formula; system; theory; remark; distance covered in the barrier-crossing hop [Å]; Δr_max of the glass atoms (initial to final state of the jump) [Å]; saddle-point energy of that single hop relative to its higher-energy endpoint (lower-precision settings) [eV]; hopping barrier for that one jump from its deeper minimum, using coarser settings [eV]
amorphous La2Si2O7; one Kr atom, at one cell's bottleneck, centred 1.67 Å from the nearest atom of the undisturbed glass, closest contact Kr to O 2.85 Å; r2SCAN+rVV10; "a learned potential made the glass; bonds of the glass change; a lower path may be missing; the top is approximate, as no saddle converged"; 1.0; 1.6; 0.32; 0.36